Computed values

ωB97M-V//ωB97X-D3(BJ) gives the gas-phase DI channel e⁻ + OsS3 → 2e⁻ + OsS2⁺ + S (remark: not checked against measurements) a thermochemical threshold energy at 0 K of 13.39 eV.
DD-PBE0 predicts that a water interstitial (H2O or 2 OH) in amorphous In-Ga-Zn oxide of atomic ratio In:Ga:Zn = 3:2:1 (mean over sites beside voids, Fermi level at the conduction band minimum, against water vapour) (remark: a learned potential made the glass; not checked against measurements, and a related check on crystals missed; without dispersion) has a formation energy (charge 0, as two hydroxyls) of -0.87 eV and a formation energy (charge 0, as a whole molecule) of -0.29 eV.
PBEsol on r²SCAN geometries gives amorphous TaN with one added Cu atom (atom relaxed after insertion at the largest voids, unweighted mean over sites) (remark: not checked against measurements; a learned potential made the glass) a solution energy (against bulk Cu) of 0.78 eV.
PBEsol (partly with r²SCAN force constants) + T-matrix predicts that a Te atom occupying a C lattice site in zinc-blende SiC (net charge +2 e) (remark: not checked against measurements; the defect's scattering is probably a little low; a weak resonance can come from the cell's size) has a resonant phonon-scattering frequency of 3.8 THz.
PBEsol on HSE06 geometries gives a Cu atom occupying a Zn lattice site in ZnO (charge +1, spin 1, about C1 symmetry, nucleus: Zn with 4 O at 1.95 to 2.05 Å, 3.22 Å from the atom with the most spin) a quadrupole coupling eQVzz/h of ⁶⁷Zn of 13.9 MHz and a net spin on the atom (in its Voronoi cell) of 0.010 electrons.
vdW-DF2 gives SiCl2/Ir(111), clean surface (coverage 0.98 per nm², reacted: split into SiCl (on Ir) and Cl (on Ir), 1 Si-Cl bond opened) (remark: the same calculation in r2SCAN+rVV10 missed its lab check; other products may be lower) a reactive adsorption energy from the gas (negative if exothermic) of -2.46 eV.
r²SCAN + Boltzmann transport with a constant mean free path predicts that α-Ta5Si3 (I4/mcm) (relaxed using the r2SCAN functional) (remark: this method missed its lab check) has an apparent carrier density from the size of the mean Hall coefficient at 295 K of 1.34 ×10²² cm⁻³ and a Hall mobility at 295 K per nm of mean free path of 2.70 cm²/(V s).
r²SCAN molecular dynamics gives the recoil ejection of HfF from the surface of fluorinated monoclinic HfO2(001), with 7.6 bridging F per nm² (kick along the outward normal to the group HfF as a whole with ligands that it shared with its neighbours, which has 4 Hf-O, 1 Hf-F and 1 F-Hf bonds to the surface and whose Hf lies 1.13 Å below the highest atom, 1.06 nm² cell at 0 K, one trajectory after a recoil of 14.26 eV) (remark: may be off, as the trajectory didn't conserve energy well) a kinetic energy of the HfF along the normal (at 184.87 fs) of 1.05 eV and a kinetic energy of the HfF along the normal (at 247.78 fs) of 0.56 eV.
LC-ωPBE gives a Si dangling bond back-bonded to three N atoms near the interface of Si3N4 on the polar faces of Al0.25Ga0.75N (5.1 Å into the amorphous Si3N4 from interface 2, the N face, (000-1), of Al0.25Ga0.75N against Si3N4, total charge 0, reaction: Si• + HF → Si-F + H) (remark: one path at one site in one model; the start was held apart, and is no minimum; the path dips below its start; not checked against measurements) an energy of the initial state relative to the neutral dangling bond alone and HF in the gas of -0.07 eV.
LAK on r²SCAN geometries predicts that a Ga atom (bonded to 4 O at 1.82 to 1.89 Å) (the higher in coupling of 2 such) in amorphous In-Ga-Zn-O (In:Ga:Zn = 2:2:1) (melt-quench model no. 7, without defects) (remark: such values missed their lab check; a learned potential made the glass) has a quadrupole coupling C_Q of ⁷¹Ga of 15.9 MHz.
PBE0-D3(BJ)//ωB97X-D3(BJ) predicts that the LaF + F channel of gas-phase LaF2 dissociation (remark: not checked against measurements) has a bond dissociation energy at 0 K of 6.53 eV.
PBE0-D3(BJ)//ωB97X-D3(BJ) predicts that gaseous Si(SiH3)Cl2 (name: dichloro(silyl)silicon) has an adiabatic ionization energy of 7.35 eV.
binary-encounter-Bethe (BEB) theory on Hartree-Fock orbitals with an ωB97M-V threshold gives gaseous InHMe (name: hydrido(methyl)indium) (remark: not checked against measurements) a total electron-impact ionization cross section at 8 eV of 0.169 Å², a total electron-impact ionization cross section at 10 eV of 0.598 Å², a total electron-impact ionization cross section at 12 eV of 1.18 Å², a total electron-impact ionization cross section at 15 eV of 2.10 Å², a total electron-impact ionization cross section at 20 eV of 3.91 Å² and a total electron-impact ionization cross section at 30 eV of 6.03 Å².
r²SCAN-D4//ωB97X-D3(BJ) predicts that the gas-phase dissociative electron attachment e⁻ + ZnCl(OPh) → ZnCl + OPh⁻ (remark: not checked against measurements) has a thermochemical threshold energy at 0 K of 0.59 eV.
DFT (r2SCAN) predicts that V_OH defect (one H inside an O vacancy) in a-In-Sn-Zn-O with In:Sn:Zn = 3:1:2 (H bound to In/Zn at 1.86/1.91 Å, q = -1, no O closer to H than the one at 2.58 Å) (remark: a learned potential made the glass; this method's wavenumbers just missed their lab check) has a highest harmonic wavenumber of H of 1423 cm-1 and a Bader charge of H of -0.46 e.
ωB97M-V//ωB97X-D3(BJ) predicts that the gas-phase ion-pair formation e⁻ + SnMe(OMe)3 → Sn(OMe)3⁻ + CH3⁺ + e⁻ (remark: not checked against measurements) has a thermochemical threshold energy at 0 K of 9.51 eV.
r²SCAN+rVV10 predicts that single cesium adatom on suspended monolayer MoTe2 (1H polytype) without defects (at the site where it adsorbs) (remark: this method missed its lab check) has a distance from the sheet's mid-plane of 4.90 Å.
rev-vdW-DF2 predicts that the dissociation of adsorbed CH3NHC into adsorbed CH3NC and H on Co(0001) (remark: this method missed its lab check) has an activation barrier from the adsorbed reactant of 1.15 eV.
r²SCAN+rVV10 predicts that (cyclopentadienyl)tris(dimethylamido)hafnium adsorbed on a full inhibitor layer of isopropanol (bound by iPrOH → C3H7O* + ½ H2; 3.8 per nm²), less one molecule per cell, on Ru(0001) (clean surface) (simulation cell cross-section 1.57 nm²) (remark: not checked against measurements) has a molecular adsorption energy (negative if bound) of -1.46 eV.
r²SCAN+rVV10 predicts that a-Al2O3 with surface OH (rearranged structure) after OH → Cl exchange at 1.8 sites/nm² (1.11 nm^2 surface supercell) (remark: a rebuilt layer, which a real surface needn't reach; one patch of a glass that a learned potential made) has a shift of the vacuum level from the unmodified surface (against the potential deep in the slab) of 1.43 eV.
DFT-PBEsol predicts that Ru substituting for Sc at the Σ5 (310)[001] symmetric tilt grain boundary in L1_2-Al3Sc (area per solute atom of 1.06 nm²) (remark: not checked against measurements) has a Rice-Wang change in the work of separation per solute atom (negative if embrittling) (solute at its most stable site on either fracture surface) of -0.30 eV.
LAK ΔSCF on r²SCAN geometries predicts that a Ga atom (with a share of the trapped electrons; neighbours O at 1.84, 1.90 and 1.99 Å; nearest metal In at 2.53 Å; 2.38 Å from the defect) at interstitial H (charge -1; as a hydroxyl; nearest metals Ga at 2.4 Å, Ga at 2.4 Å, Zn at 2.5 Å, In at 3.1 Å and In at 3.2 Å) in amorphous InGaZnO4 quenched at 3 K/ps (remark: not checked against measurements; a learned potential made the glass; metals trap two of the electrons, and in HSE06 such forms are almost never as stable as charge +1; includes a lasting rearrangement of the glass; without the cell's charged background, about 0.2 eV higher per unit of positive charge) has a core-level Ga 2p binding-energy shift (relative to its element's mean in the defect-free film) of -0.40 eV.
r²SCAN+rVV10 predicts that the reaction Ru(tmm)(CO)3 → Ru(tmm)(CO)2* + CO (Ru(tmm)(CO)3 = tricarbonyl(trimethylenemethane)ruthenium) at a full inhibitor layer of 2,2,6,6-tetramethyl-3,5-heptanedione (enol) (bound by Hthd + OH* → C11H19O2* + H2O; 1.4 per nm²), less one molecule per cell, on a-SiO2 slab with 4.1 surface OH per nm² (simulation cell cross-section 1.45 nm²) (remark: not checked against measurements; from a constrained structure, not a true saddle; one patch of a glass that a learned potential made; the constraint may raise the top; the slab has a lower form) has a transition-state energy (relative to the separated reactants) of 1.51 eV, an activation barrier (from the adsorbed state) of 2.32 eV and a shift of the transition-state energy by the inhibitor (inhibited less uninhibited surface, each at its best site) of 0.47 eV.
r²SCAN-D4/SMD//B3LYP-D4 predicts that the two-HF pathway for Si–O cleavage in the Si(OSiH3)(OH)2-OSiH3 model of SiO2 in aqueous solution (with 3 extra water molecules treated explicitly, 1 mol L⁻¹ preassembled etchant, via an associative pathway) (remark: this method missed its lab check; the change with temperature is unreliable) has a log10 of the Eyring rate per bond in s⁻¹ (80 °C, 1 mol/L of preassociated etchant) of 2.9.
RPBE//rev-vdW-DF2 predicts that the reaction Al(Me-amd)(CH3)2* → Al(CH3)2* + Me-amd* on Cu(111) (Me-amd: N,N'-dimethylacetamidinate) has an energy of the transition state relative to the gas-phase reactant of 1.37 eV.
r²SCAN+rVV10 predicts that a cluster of 2 Rh atoms on adsorbate-free tetragonal W2N(001) isostructural with β-Mo2N (putative ground state, reactive adsorption included) (remark: this method missed its lab check; it reacts with the surface, and a lower structure may well be missing; the slab's magnetism may be an artefact; the surface is metastable, as it has a lower form) has a binding energy per atom against isolated adatoms (positive if bound) of -0.06 eV, an energy per atom relative to the bulk metal of -0.30 eV and a binding energy per atom against free atoms (positive if bound) of 6.09 eV.
optB88-vdW//rev-vdW-DF2 gives Ta(N(CH3)2)5(ad) → Ta(N(CH3)2)4(ad) + N(CH3)2(ad) on Al3Ta(110) (Al-terminated) (remark: the same calculation in rev-vdW-DF2 missed its lab check) an activation barrier from the adsorbed reactant of 0.52 eV and an energy of the transition state relative to the gas-phase reactant of -0.55 eV.
r²SCAN+rVV10//rev-vdW-DF2 predicts that the reaction Mo(OH)Cl4* → MoOCl4* + H* on Mo/Si-terminated tetragonal MoSi2(110) (remark: this method puts whole depositions too far uphill) has a reaction energy (each species adsorbed separately) of 0.30 eV.
hybrid DFT (HSE06) predicts that a Si self-interstitial in beta-Si3N4 (total spin moment of 1 μB in the +3 charge state and 0 μB in the +2 charge state, with a metastable structure in the +2 charge state) has a transition level above valence band (+3/+2) of 0.28 eV and a transition level below conduction band (+3/+2) of 5.48 eV.
HSE06 on r²SCAN+rVV10 geometries gives Ge-doped tetragonal Hf0.5Zr0.5O2 (P42/nmc) with 6.25% of the cation sites substituted (epitaxially strained to the (001) plane of the polar phase at 0% biaxial strain, in its own lowest-energy orientation, single Hf15Zr15Ge2O64 SQS) (remark: the same calculation in r2SCAN+rVV10 missed its lab check; the tetragonal cell is distorted, and is tetragonal only on average) an energy relative to the polar Pca21 film of 1.3 meV per formula unit.
ωB97X-D3(BJ) gives an intermediate of the gas-phase ligand exchange Ni(acac)2 + BH3 → NiH(acac) + BH2OC(CH3)(CHC(CH3)(O)) (triplet, with both the old and the new bonds; acac: acetylacetonate) a B-O distance (bond that the reaction forms) of 1.57 Å and a B-O Mayer bond order (bond that the reaction forms) of 0.54.
HSE06 on r²SCAN geometries gives a Zn atom (bonded to 4 O; 3.64 Å from the defect) at interstitial H (charge +1; as a hydroxyl; nearest metals Zn at 2.4 Å, Zn at 2.5 Å, Zn at 2.5 Å, Zn at 2.6 Å and Zn at 2.7 Å) in non-crystalline In-Zn oxide of metal composition In:Zn = 1:5 (remark: such values missed their lab check; a learned potential made the glass; includes a lasting rearrangement of the glass) a quadrupole coupling C_Q of ⁶⁷Zn of 25.4 MHz.